1. diamond cubic Si [Fd-3m], Al on Si's site next to Zn on Si's site, charge 0, spin 1/2, about Cs symmetry, nucleus: Si with 1 Zn at 2.32 Å and 3 Si at 2.33 to 2.36 Å, 4.06 Å from the atom with the most spin: HSE06 (remark: the cell is far too small for this state; rough, as it's sensitive to the k-mesh; the isotropic part lacks core polarization) isotropic ²⁹Si hyperfine coupling a 13.6 MHz, axial ²⁹Si hyperfine coupling b (A∥ = a + 2b) -1.52 MHz